GGA-PBEsol gives Ag2 B1 Ga1 S1 Se3 (P1, #1) ((001) biaxial strain, ε∥ = +2%, ε⊥ = 0) (remark: doubtful) a static permittivity of 12.5.
AM05 gives Ag1 Al4 Au4 Sr2 Zn1 (C2/m, #12) (at 2 gigapascals) a density of states within about 0.4 eV of the Fermi level of 0.336 states/eV per atom.
GFN1-xTB (tight binding) gives Ag1 Cu8 (I4/mmm, #139) a bulk modulus of 80 GPa.
MACE-MPA-0 (machine-learned potential) predicts that Bi1 In1 Te2 (R3m, #160) has an energy of formation of -0.26 eV per atom.
GGA-PBEsol gives K3RbBeAs2 (R3m) (remark: without LO-TO splitting) a top optical phonon of 772 cm⁻¹.
DFT-LDA gives Cd3 Hg2 Se2 Te3 (R3m, #160) an energy of formation of -0.31 eV per atom.
GGA-PBEsol gives Os2B3 (P63/mmc) a volume of 9.5 Å³ per atom.
MACE-MPA-0 (machine-learned potential) predicts that Ge1 O4 Ti1 (C2221, #20) has an energy of formation of -2.48 eV per atom.
MACE-MPA-0 (machine-learned potential) predicts that Na3TeO4Cl (P-43m) has a volume of 18.3 Å³ per atom.
r²SCAN predicts that In1 Li1 O2 (I-42d, #122) (remark: doubtful: two programs disagree under PBEsol) has a lattice constant c of 9.714 Å.
GGA-PBEsol gives FrK3Br4 (Cmmm) (remark: doubtful) a hole mass (harmonic mean over directions) of 1.321 m_e.
HSE predicts that C1 Hf2 N3 Zr2 (P3m1, #156) has a density of states within about 0.2 eV of the Fermi level of 0.204 states/eV per atom.